Calculated properties

[HISS] an O vacancy with added Cl near the interface of Al2O3 on As-terminated In0.5Ga0.5As(001), 1.0 Å into the amorphous Al2O3 from interface 1, the upper As-terminated (001) face of In0.5Ga0.5As against Al2O3 (remark: one site in one model; a metastable level in HSE06; the defect moves or rebonds away from this site; includes a wider rearrangement of the stack; the same calculation in HSE06 missed its lab check): transition level above valence band of In0.5Ga0.5As (0/-1) = 0.45 eV